[r²SCAN+rVV10] RbAgPbCl4 in P21/m, monoclinic: avg. Bader charge (Rb) = 0.88 e, avg. Bader charge (Ag) = 0.52 e, avg. Bader charge (Pb) = 1.31 e, avg. Bader charge (Cl) = -0.68 e
[r2SCAN] Ca2Rh5ZnB2 in P4/mbm: avg. Bader charge (Ca) = 1.30 e, avg. Bader charge (Rh) = -0.54 e, avg. Bader charge (Zn) = 0.22 e, avg. Bader charge (B) = -0.06 e
[r2SCAN] La2Cu3GaAl4 in P-4m2, tetragonal: avg. Bader charge (La) = 1.44 e, avg. Bader charge (Cu) = -1.73 e, avg. Bader charge (Ga) = -1.35 e, avg. Bader charge (Al) = 0.91 e
[r2SCAN] MnFeAl2 in I4/mmm, tetragonal: avg. Bader charge (Mn) = -0.35 e, avg. Bader charge (Fe) = -0.98 e, avg. Bader charge (Al) = 0.66 e
[r2SCAN] Sr4Mg3 in P6/mmm: avg. Bader charge (Sr) = 0.67 e, avg. Bader charge (Mg) = -0.89 e
[r2SCAN] CoAl3 in P63/mmc: avg. Bader charge (Co) = -4.40 e, avg. Bader charge (Al) = 1.47 e
[r2SCAN] NbPd9Al2 in P4/mmm: avg. Bader charge (Nb) = 1.54 e, avg. Bader charge (Pd) = -0.54 e, avg. Bader charge (Al) = 1.66 e
[r2SCAN] CaPdZnSi2 in I-4m2, tetragonal: avg. Bader charge (Ca) = 1.39 e, avg. Bader charge (Pd) = -0.84 e, avg. Bader charge (Zn) = 0.15 e, avg. Bader charge (Si) = -0.35 e
[r2SCAN] LaRhIn in P21/m, monoclinic: avg. Bader charge (La) = 1.38 e, avg. Bader charge (Rh) = -1.32 e, avg. Bader charge (In) = -0.06 e
[r2SCAN] LaAu3Al3 in Pmmn, orthorhombic: avg. Bader charge (La) = 1.60 e, avg. Bader charge (Au) = -2.19 e, avg. Bader charge (Al) = 1.66 e
[r2SCAN] BaPt3Al2 in P6/mmm, hexagonal: avg. Bader charge (Ba) = 1.29 e, avg. Bader charge (Pt) = -1.72 e, avg. Bader charge (Al) = 1.93 e
[r2SCAN] Ag11In9 in P2/m: avg. Bader charge (Ag) = -0.27 e, avg. Bader charge (In) = 0.33 e